Simulation summary

The reaction [C2H5S]* + Ru(EtCp)2 → EtCp* + [C2H5S]Ru(EtCp) (Ru(EtCp)2 = bis(ethylcyclopentadienyl)ruthenium) at a full inhibitor layer of diethyl sulfide (bound by Et2S → C2H5S* + C2H5*; 2.2 per nm²) on bare TiN(100) (1.78 nm² cell, gas at 10 Pa) was studied in transition-state theory on optB88-vdW//r2SCAN+rVV10 (remark: not checked against measurements; an unconfirmed saddle; the product can fall back, so it assumes a further step that takes 1 s; the separated products may be too high; with estimated vibrations), where its base-10 logarithm of the per-site net rate in s⁻¹ at 150 °C, assuming no competing reactions equals -18.6, its base-10 logarithm of the per-site net rate in s⁻¹ at 250 °C, assuming no competing reactions equals -17.7 and its base-10 logarithm of the per-site net rate in s⁻¹ at 350 °C, assuming no competing reactions equals -16.0.
The reaction O-H* + HfCp(NMe2)3 → O-Hf(C5H5)(NMe2)2* + HNMe2 (HfCp(NMe2)3 = (cyclopentadienyl)tris(dimethylamido)hafnium) at a full inhibitor layer of CF3COOH (bound by CF3COOH + OH* → C2O2F3* + H2O; 3.4 per nm²), less one molecule per cell, on amorphous SiO2 film surface with an areal OH density of 4.1/nm² (1.45 nm² periodic slab, gas held at 10 Pa) was studied in transition-state theory on optB88-vdW//r2SCAN+rVV10 (remark: not checked against measurements; one patch of a glass that a learned potential made; the slab has a lower form; with estimated vibrations), where its base-10 logarithm of the per-site net rate in s⁻¹ at 150 °C, assuming no competing reactions equals 4.1, its base-10 logarithm of the per-site net rate in s⁻¹ at 250 °C, assuming no competing reactions equals 4.1 and its base-10 logarithm of the per-site net rate in s⁻¹ at 350 °C, assuming no competing reactions equals 4.0.